CoSi4Ti (space group R-3m, #166), (11-20) slab, slab thickness = 7.2 Å | LDA | theoretical bandgap 0.00 eV
Ga7P2As3Sb2 (space group P1) | PBEsol | theoretical occupied-unoccupied gap 0.102 eV
In5N4P (space group R3m, #160), (11-20) slab, slab thickness = 7.2 Å | r²SCAN+D4+SOC | ionization potential (IP) 5.19 eV
anti-ThCr2Si2-type BiLa2O2, N_{O}, 1 of 10 replaced | r²SCAN+D3(BJ) | density of states N(E) averaged over approximately EF ± 0.4 eV 0.167 states/eV per atom
Ge3Mg4SnSr2 (space group C222, #21), Na_{Sr}, 1 of 6 replaced | HSE06 | density of states N(E) averaged over approximately EF ± 0.4 eV 0.212 states/eV per atom
CuScSe2 (space group C2/m, #12) | PET-OMAD-S (machine-learned potential) | ΔHf -1.14 eV per atom
AuBi2Y, (101) surface slab, ~8 Å thick ({112} of the parent tetragonal lattice), outermost Bi replaced by P | PBEsol | average nearest-neighbor distance ⟨dNN⟩ 2.840 Å | distance between the outermost atomic planes 6.342 Å | substituent–host NN distance in the slab 2.471 Å
Ag2CdSSe3Si (space group Cm, #8), (010) slab, slab thickness = 12.2 Å | HISS | ionization potential (IP) 6.59 eV